First-principles data

We ran r²SCAN+rVV10//rev-vdW-DF2 on the reaction CH2* → CH* + H* on Si-terminated IrSi(011) (axes b < a < c) precovered with 7.6 Si per nm² (lateral cell area: 1.57 nm²) (remark: not checked against measurements) and found that its reaction energy for separately adsorbed reactants and products is -0.60 eV.

When Ti_i in Ga3AlP4 in No. 215 (chemically ordered alloy) is calculated with r2SCAN (remark: a lower state may be missing; the spin is unsure), the on-site magnetic moment of Ti in the +3 charge state, integrated over the PAW sphere is 0.63 μ_B, the on-site magnetic moment of Ti in the +2 charge state, integrated over the PAW sphere is 1.35 μ_B, the on-site magnetic moment of Ti in the +1 charge state, integrated over the PAW sphere is 1.73 μ_B, the on-site magnetic moment of Ti in the 0 charge state, integrated over the PAW sphere is 1.38 μ_B and the on-site magnetic moment of Ti in the -1 charge state, integrated over the PAW sphere is 1.00 μ_B.